Calculated properties

We ran r²SCAN on a Ga atom (bonded to 5 O; 3.64 Å from the defect) at interstitial H (charge -1; as H on metal; nearest metals Zn at 1.6 Å, Zn at 1.8 Å, Ga at 2.8 Å, Zn at 2.9 Å and Zn at 2.9 Å) in amorphous Ga-Zn oxide (Ga:Zn = 1:1) (remark: not checked against measurements; a learned potential made the glass; usually not the lowest form at this charge; without the cell's charged background, about 0.2 eV higher per unit of positive charge; with the core hole its sign may differ) and found that its initial-state Ga 1s binding-energy shift (relative to its element's mean in the defect-free film) is -0.42 eV and its initial-state Ga 1s binding-energy shift (relative to the same atom without the defect) is -0.15 eV.